| crystal | symmetry | system | theory | remark | result | lab value |
|---|---|---|---|---|---|---|
| Zr₄Zn₂O | Fd3̄m | (111) slab | r2SCAN | on the Zr side of (111), next to Zr | dissociative adsorption barrier of gas-phase CH₄ (r2SCAN) 0.228 eV; E_a(CH₄* dissociation, r2SCAN) 0.36 eV; DFT-r2SCAN transition-state energy for bond cleavage in CH₄ 0.23 eV; r2SCAN final-state (FS) energy of CH₄ split into neighbouring adsorbates -1.75 eV | - |
| Y3CuSiS7 | P63 | - | HSEsol | - | computed smallest valence-to-conduction band separation at the same k-point 2.83 eV; computed band-gap energy (incl. SOC) 2.58 eV; crystal density 4.16 g/cm³; energy above the convex hull of competing phases -40 meV per atom | density = 4.069 g/cm³ (hexagonal, X-ray density) |
| Ta₆C₃N | R3 | neutral vacant N site | r2SCAN | - | vacancy-induced change in total magnetic moment 0.00 μ_B | - |
| La₃YO₆ | Ia3̄ | - | r2SCAN | - | volume per atom 17.5 Å^3/atom | - |